{"compound": "calcite calcium carbonate", "space_group": "R-3c", "system": "+1.5% shear deformation between [1-100] and [0001]", "method": "r2SCAN", "remark": "doubtful", "electron effective mass [mₑ]": 1.80}
{"compound": "dilithium oxide", "space_group": "Pn-3m", "method": "LDA", "electron effective mass [mₑ]": 0.54}
{"compound": "Al3PAsSb", "space_group": "P3m1", "method": "PBEsol", "remark": "doubtful", "electron effective mass [mₑ]": 0.14}
{"compound": "Sr2HfSnO6", "space_group": "I4/m", "method": "PBEsol", "electron effective mass [mₑ]": 0.37}
{"compound": "thortveitite (scandium pyrosilicate)", "system": "+1% biaxial strain parallel to (001)", "method": "PBEsol", "remark": "doubtful: the differences between the cells may be largely numerical noise or rounding", "electron effective mass [mₑ]": 1.98}
{"compound": "Y6AlGaN8", "space_group": "C2/m", "method": "LDA", "remark": "doubtful", "electron effective mass [mₑ]": 0.25}
{"compound": "MgZn2O3", "space_group": "C2/m", "system": "+0.75% biaxial strain parallel to (001)", "method": "PBEsol", "electron effective mass [mₑ]": 0.22}
{"compound": "Ge4N4OS", "space_group": "Cm", "system": "-1% uniaxial strain along [010]", "method": "LDA", "electron effective mass [mₑ]": 0.29}